## CsAgF3(110) (space group I4/mcm), half a plane of Cs termination above F, from the bulk band edges
r²SCAN results
ionization energy: 4.8 eV

## In2Se2S (space group C2/m), Se_In defect, site 4i at 0.12 0 0.44
r²SCAN+rVV10 with HSE06 band edges results
remark: The perfect crystal gains by a distortion that a defect or a carrier set off in another calculation, so it is probably unstable at 0 K, and these numbers are for the undistorted form
number of unpaired spins in charge state +1: 0.00
number of unpaired spins in charge state 0: 1
number of unpaired spins in charge state -1: 0.00